Calculated properties

amorphous SiO2 with 4.1×10¹⁴ OH/cm², reaction O-H* + Hf(MeCp)2Me2 → O-Hf(MeCp)2Me* + CH4 (Hf(MeCp)2Me2 = dimethylbis(methylcyclopentadienyl)hafnium) at a full inhibitor layer of bis(dimethylamino)dimethylsilane (bound by SiMe2(NMe2)2 + H* → SiC4H12N* + C2H7N; 2.1 per nm²), less one molecule per cell,, 1.45 nm² cell; r²SCAN+rVV10 (remark: one patch of a glass that a learned potential made; the reference layer relaxed to a lower form; the slab has a lower form); reacting H···C separation at the transition state 1.50 Å; reacting Hf···O separation at the transition state 2.58 Å; reacting O···H separation at the transition state 1.10 Å; reacting Hf···C separation at the transition state 2.45 Å